Simulation summary

Q: What does r2SCAN+SOC give for CsRbCa2Bi2 (P4mm)?
A: The electron effective mass m* is 0.18 m0.

Task: estimate the HSE06 result for TiPd2Cu (I4/mmm).
Answer: density of states within about 0.2 eV of the Fermi energy 0.389 states/eV per atom and average Fermi velocity 5.104 10⁵ m/s

Task: estimate the r²SCAN result for trigonal InGa3N3As (P3m1) (remark: without LO-TO splitting).
Answer: ω_max(Γ) 632 cm-1

Q: What does HISS give for Cd3Hg3S2Se4 (P3m1)?
A: The calculated band gap is 0.80 eV.

Task: estimate the PBEsol result for orthorhombic Hg4MnSe2Te3 (Imm2) (remark: not the ground state; without LO-TO splitting).
Answer: ω_max(Γ) 198 cm-1

Task: estimate the TM result for monoclinic beryllium cadmium mercury selenide (BeCdHgSe3) (Cm).
Answer: formation energy -0.44 eV/atom

Task: estimate the SG4 result for CdSiF6 (R-3).
Answer: lowest q = 0 optical phonon frequency ν_opt (minus sign if imaginary) 102.0 cm-1, average electronic part of the relative permittivity 2.134, n∞ (orientational average) 1.461 and birefringence (ne − no) 0.007

Q: What does HSE06 give for trigonal rubidium silver rhodium hydride (Rb2AgRhH6) (P-3m1)?
A: The calculated band gap is 3.39 eV.